DFT results

| compound | symmetry | system | method | result |
|---|---|---|---|---|
| ZrPdIn5 | #123 | neutral Zr_Pd, supercell size: 28 atoms | LDA | density of states within about 0.4 eV of the Fermi energy 0.507 states/eV per atom |
| ScPt7 | Fm-3m | Pd substituting for Pt (next to 10 Pt and 2 Sc), 1 in 28 | HSE06 | density of states within about 0.4 eV of the Fermi energy 0.726 states/eV per atom |
| Ta4B3Sn | P63/mmc | neutral Ta vacancy (6-fold site), 48-atom cell | HSE06 | density of states within about 0.4 eV of the Fermi energy 0.228 states/eV per atom |
| Sc3Ge2 | #148 | Ti_Sc (13-fold site), 1 of 18 replaced | optB88-vdW | density of states within about 0.4 eV of the Fermi energy 0.783 states/eV per atom |
| TaMoSe2Te2 | #156 | - | HSE06 | density of states within about 0.4 eV of the Fermi energy 0.205 states/eV per atom; spin polarization near EF -28.37 % |
| In6NSb2PAs2 | #8 | - | LDA | density of states within about 0.4 eV of the Fermi energy 0.149 states/eV per atom |
| VMoSb4 | #8 | - | HSE06 | density of states within about 0.4 eV of the Fermi energy 0.312 states/eV per atom |
| Ti5Se4 | #87 | - | AM05 | density of states within about 0.4 eV of the Fermi energy 0.789 states/eV per atom |
| ordered W0.5Mo0.5 | #129 | neutral H_i, supercell size: 32 atoms | HSE06 | density of states within about 0.4 eV of the Fermi energy 0.413 states/eV per atom |
| La2AgSi | #11 | neutral La_Ag, supercell size: 32 atoms | TM | density of states within about 0.4 eV of the Fermi energy 0.983 states/eV per atom |
| ScTi2Al4 | #139 | neutral Al_Ti, supercell size: 28 atoms | r2SCAN | density of states within about 0.4 eV of the Fermi energy 0.740 states/eV per atom |
| NbW2Mo5 | #139 | neutral Nb_W, supercell size: 32 atoms | r²SCAN+D3(BJ) | density of states within about 0.4 eV of the Fermi energy 0.454 states/eV per atom |
| TiCo2Pt | #123 | Au_Pt, 25% Au doping | r2SCAN | density of states within about 0.4 eV of the Fermi energy 0.487 states/eV per atom; spin polarization near EF -79.57 %; net μ_spin per cell 6.425 μ_B; largest atomic spin magnetic moment 1.328 μ_B |
| TiIrSi | #157 | Mn_Ti, 1 of 9 replaced | SOGGA11 | density of states within about 0.4 eV of the Fermi energy 0.669 states/eV per atom; spin polarization near EF -3.23 %; net μ_spin per cell 2.843 μ_B; largest atomic spin magnetic moment 3.168 μ_B |
| Ir2PtCuAl8 | P422 | neutral Ir vacancy (next to 8 Al and 2 Cu), 24-atom cell | r2SCAN | density of states within about 0.4 eV of the Fermi energy 0.375 states/eV per atom |
| Au8Ge | I4/mmm | neutral Ge-on-Au antisite (next to 10 Au and 2 Ge), 27-atom cell | LDA | density of states within about 0.4 eV of the Fermi energy 0.333 states/eV per atom |